Computed values

According to SevenNet-0 (machine-learned potential), a neutral missing nitrogen atom (V<sub>N</sub>) (site 6 of 6) in indium gallium aluminum nitride (In<sub>4</sub>GaAlN<sub>6</sub>) (space group No. 156) (36-site supercell, all Δμ = 0 relative to the elemental phases) has a formation enthalpy of 0.97 eV.
According to GGA-PBE, a neutral missing oxygen atom (V<sub>O</sub>) (next to 2 Cu) in strontium copper oxide (Sr<sub>2</sub>CuO<sub>3</sub>) (space group No. 71) (30-site supercell, all Δμ = 0 relative to the elemental phases) has a formation enthalpy of 2.40 eV.
According to PET-OMat-S+D3(BJ) (machine-learned potential), a neutral missing aluminum atom (V<sub>Al</sub>) (site 2 of 2) in indium aluminum phosphide (InAl<sub>2</sub>P<sub>3</sub>) (space group No. 156) (24-site supercell, all Δμ = 0 relative to the elemental phases) has a formation enthalpy of 4.89 eV.
At the rev-vdW-DF2 level, a neutral missing indium atom (V<sub>In</sub>) (site 1 of 3) in indium gallium aluminum phosphide (In<sub>3</sub>Ga<sub>4</sub>AlP<sub>8</sub>) (space group No. 6) (32-site supercell, all Δμ = 0 relative to the elemental phases) (remark: doubtful: it includes the strain energy of another functional's geometry) shows a formation enthalpy of 3.79 eV.
According to rev-vdW-DF2, a neutral missing tellurium atom (V<sub>Te</sub>) in SnMgSTe (space group No. 160) (28-site supercell, all Δμ = 0 relative to the elemental phases) has a formation enthalpy of 1.53 eV.
At the PET-MAD-S 1.6 (machine-learned potential) level, a neutral oxygen interstitial (O<sub>i</sub>) in tetragonal AgO (32-site supercell, μ_Ag at the Ag-rich limit) shows a formation enthalpy of 1.57 eV.
At the LDA level, neutral antisite aluminum on the phosphorus sublattice (Al<sub>P</sub>) (next to 2 Al, 1 Ga and 1 In) in indium gallium aluminum phosphide (InGaAlP<sub>3</sub>) (space group No. 8) (36-site supercell, all Δμ = 0 relative to the elemental phases) (remark: doubtful: it includes the strain energy of another functional's geometry) shows a formation enthalpy of 3.29 eV.
According to r²SCAN, a neutral Fe vacancy in FeCoSi4 (space group R-3m) (24-atom cell, from the pure elements) (remark: doubtful: it includes the strain energy of another functional's geometry) has a formation enthalpy of 0.98 eV.
According to r²SCAN, a neutral missing germanium atom (V<sub>Ge</sub>) (site 1 of 2) in SiGe<sub>5</sub>N<sub>8</sub> (space group No. 82) (28-site supercell, all Δμ = 0 relative to the elemental phases) (remark: doubtful: it includes the strain energy of another functional's geometry) has a formation enthalpy of 7.96 eV.
According to GGA-PBEsol, neutral interstitial lithium (Li<sub>i</sub>) in hexagonal GaN ((0001) biaxial strain ε = +2%, 36-atom cell, Ga-rich limit) has a formation enthalpy of 1.86 eV.
At the LDA level, a neutral missing mercury atom (V<sub>Hg</sub>) in mercury phosphide (HgP<sub>4</sub>) (space group No. 14) (40-site supercell, μ_P at the P-rich limit) (remark: doubtful: it includes the strain energy of another functional's geometry) shows a formation enthalpy of 1.89 eV.
According to GGA-PBEsol, a neutral Al vacancy in Sc2InAlN4 (space group P3m1) (32-atom cell, from the pure elements) has a formation enthalpy of 8.17 eV.